[HSE06 hybrid DFT] diamond cubic Si (Fd-3m), Zn on Si's site next to a vacancy of Si, charge -2, spin 1, about C3v symmetry, nucleus: Si with 3 Si at 2.33 to 2.36 Å and 1 Zn at 2.38 Å, 4.33 Å from the atom with the most spin, mean of 3 alike (remark: the isotropic part lacks core polarization): isotropic HFCC of ²⁹Si = -10.9 MHz, silicon-29 dipolar hyperfine coupling constant (A∥ − A_iso)/2 = -1.96 MHz
[HSE06 hybrid DFT] beta-trisilicon tetranitride, Ge-on-N substitution (Ge_N), charge +2, spin 1/2, on the N site with 3 Si at a mean 1.73 Å, about C1 symmetry, nucleus: Si with 3 N at 1.69 to 1.72 Å and 1 Ge at 2.23 Å, 2.23 Å from the atom with the most spin (remark: this charge is never the stable one; the isotropic part lacks core polarization): isotropic HFCC of ²⁹Si = -17.4 MHz, silicon-29 dipolar hyperfine coupling constant (A∥ − A_iso)/2 = -4.34 MHz
[PBEsol on HSE06 geometries] 4H-carborundum, Mn-on-Si substitution (Mn_Si), 4H polytype, charge -1, spin 2, on the quasi-cubic site of Si, about Cs symmetry, nucleus: Si with 4 C at 1.83 to 1.90 Å, 3.09 Å from the atom with the most spin, mean of 2 alike, the lower in isotropic coupling's size of 2 such (remark: the isotropic part lacks core polarization): isotropic HFCC of ²⁹Si = -7.49 MHz, silicon-29 dipolar hyperfine coupling constant (A∥ − A_iso)/2 = -0.56 MHz
[DD-PBE0 on HSE06 geometries] disilicon dinitride oxide (Cmc21), B-on-Si substitution (B_Si), charge +1, spin 1, about C1 symmetry, nucleus: Si with 1 O at 1.61 Å and 3 N at 1.69 to 1.80 Å, 4.28 Å from the atom with the most spin (remark: the isotropic part lacks core polarization): isotropic HFCC of ²⁹Si = 13.1 MHz, silicon-29 dipolar hyperfine coupling constant (A∥ − A_iso)/2 = -0.11 MHz